Within WC, a (001) slab of Sn$_{4}$Zn [No. 68] (9.8 Å thin film) (remark: doubtful) is found to have an electronic density of states near the Fermi level (within about 0.2 eV) of 0.387 states/eV per atom.
Within r²SCAN+D4, the (100) surface of MgZn2S2Te [Imm2] (10.0 Å film) is found to have an E$_{vac}$ − E$_{VBM}$ of 5.40 eV.
Within r²SCAN+rVV10, Au on the Ni site (AuNi) in nickel tungstate [No. 13] (site fraction 1/4) (remark: not the ground state) is found to have a ΔE$_{sub}$ of 4.36 eV.
Ga on the Al site (GaAl) (12-fold site) in Al$_{5}$RhCa [No. 123] (site fraction 1/20) was studied in HSE06 (remark: doubtful), where its electronic density of states near the Fermi level (within about 0.4 eV) equals 0.296 states/eV per atom.